First-principles data

compound & case & method & remark & result \\
\hline
amorphous Ga-Zn oxide (Ga:Zn = 1:1) & H atom (neighbours Ga at 1.66 Å (which has 3 O), Ga at 1.83 Å (3 O); nearest O at 2.61 and 2.65 Å) at an O vacancy holding one H (charge 0; as H on metal; the missing O was bonded to 3 Ga; nearest metals Ga at 1.6 Å, Ga at 2.0 Å, Ga at 2.1 Å, Zn at 3.2 Å and Zn at 3.3 Å) & HSE06 on r2SCAN geometries & a learned potential made the glass; it may ionize in a larger cell; this form is never the stable one in HSE06 & s contribution to the local spin moment in the PAW sphere 0.029 electrons \\
non-crystalline Ga-Zn oxide of metal composition Ga:Zn = 1:5 & Zn atom (neighbours O at 1.92, 1.92 and 1.94 Å; H at 1.80 Å; nearest metal Ga at 2.80 Å; 1.8 Å from the defect) at an O vacancy holding one H (charge 0; as H on metal; the missing O was bonded to 1 Ga and 2 Zn; nearest metals Ga at 1.6 Å, Zn at 1.9 Å, Zn at 1.9 Å, Zn at 2.9 Å and Ga at 3.2 Å) & HSE06 on r2SCAN geometries & a learned potential made the glass; it may ionize in a larger cell; this form is never the stable one in HSE06 & s contribution to the local spin moment in the PAW sphere 0.011 electrons; p spin population ρ$_p$ inside the atom's PAW sphere 0.020 electrons; l = 2 spin population in the atom's PAW augmentation sphere 0.008 electrons \\
InGaZnO$_4$ (amorphous) & O atom (neighbours Ga at 1.94 Å (which has 5 O), Zn at 1.97 Å (4 O), In at 2.20 Å (5 O), In at 2.33 Å (4 O); 2.62 Å from the defect) at an O vacancy with one H 2.5 Å away (charge 0; as H on metal; the missing O was bonded to 2 In and 2 Zn; the metals nearest to the vacant site are In at 2.3 Å, Zn at 2.4 Å, Zn at 2.4 Å, In at 2.8 Å and Zn at 2.9 Å) & r²SCAN & a learned potential made the glass; it may ionize in a larger cell; this form is never the stable one in HSE06 & s contribution to the local spin moment in the PAW sphere 0.010 electrons; p spin population ρ$_p$ inside the atom's PAW sphere 0.037 electrons \\
amorphous In-Ga-Zn oxide (In:Ga:Zn = 1:4:1) & O atom (neighbours Ga at 1.89 Å (which has 4 O), Ga at 2.00 Å (5 O), Ga at 2.01 Å (4 O), In at 2.43 Å (6 O); 2.69 Å from the defect) at an O vacancy holding one H (charge 0; as H on metal; the missing O was bonded to 2 Ga; nearest metals Ga at 1.7 Å, Ga at 2.1 Å, Ga at 2.7 Å, Zn at 2.8 Å and Zn at 3.1 Å) & r²SCAN & a learned potential made the glass; it may ionize in a larger cell; this form is never the stable one in HSE06 & s contribution to the local spin moment in the PAW sphere 0.009 electrons; p spin population ρ$_p$ inside the atom's PAW sphere 0.036 electrons \\
amorphous multicomponent oxide with In, Ga and Zn cations in a mole ratio of 1:1:4 & O atom (neighbours Zn at 1.90 Å (which has 4 O), Zn at 1.95 Å (4 O), Zn at 1.95 Å (3 O), Zn at 2.11 Å (4 O); 3.54 Å from the defect) at an O vacancy (charge +1; the missing O was bonded to 4 Zn; nearest metals Zn at 1.8 Å, Zn at 2.1 Å, Zn at 3.1 Å, Zn at 3.2 Å and In at 3.4 Å) & LAK on r2SCAN geometries & a learned potential made the glass; it may ionize in a larger cell; this form is never the stable one in HSE06 & s contribution to the local spin moment in the PAW sphere 0.005 electrons; p spin population ρ$_p$ inside the atom's PAW sphere 0.046 electrons \\